Calculated properties

With r2SCAN, we obtain for Fe₂Ni₁₀AsP (space group #139) a heat of formation of -0.21 eV atom⁻¹.